DFT results

Crystal & Space group & System & Theory & Remark & Result \\
\hline
Ga$_{3}$Te$_{4}$ & Fd$\bar{3}$m, cubic & - & DFT-PBE & - & atomic volume 29.6 Å³ per atom \\
ordered Sn$_{0.125}$Si$_{0.875}$ & P$\bar{4}$3m, cubic & with the lattice vectors of Si$_{7}$Ge & DFT (LDA) & - & longitudinal sound speed in the polycrystalline material 7.555 km/s; transverse wave speed c$_{T}$ in a polycrystalline solid 4.199 km/s; Debye temperature Θ$_{D}$ from the average sound velocity 514.6 K \\
LaYAl2O6 & R32 & - & revPBE & - & theoretical E$_{g}$^dir 4.658 eV \\
ordered Sc$_{0.75}$Ga$_{0.125}$Al$_{0.125}$N & P3m1, trigonal & - & DFT-PBEsol & - & conduction-band effective mass 0.52 m0 \\
NbSnS4 & P2/m & - & DFT-PBEsol & - & density of states N(E) averaged over approximately E$_{F}$ ± 0.2 eV 0.439 states/eV per atom \\
TiVN$_{2}$ & Pmm2, orthorhombic & +1% biaxial strain parallel to (010) & DFT (r2SCAN) & - & atomic volume 9.3 Å³ per atom \\
ordered PbS$_{0.5}$Se$_{0.5}$ & C2/c, monoclinic & - & DFT-PBEsol & doubtful: it includes the strain energy of another functional's geometry & E − E(C2/m ordering) -0.004 meV atom⁻¹ \\
HfSeS & P$\bar{3}$m1, trigonal & (0001) biaxial strain, ε$_{∥}$ = +3%, ε$_{⊥}$ = 0 & r²SCAN+rVV10 & - & conduction-band effective mass 0.61 m0 \\